With r²SCAN+rVV10, we obtain for the reaction Se-Se + H2O → Se-OH + H-Se of one molecule with one Se-Se bond in As₂Se₃ glass (at one 2.36 Å bond picked for a low transition state, with the attacked Se bonded to 1 Se and 1 As, and the leaving Se to 1 Se and 1 As at an angle of 99° to the bond, before the molecule comes) (remark: a learned potential made the glass) a q_Bader(attacked Se) of -0.18 e and a Bader charge on the leaving Se atom of -0.15 e.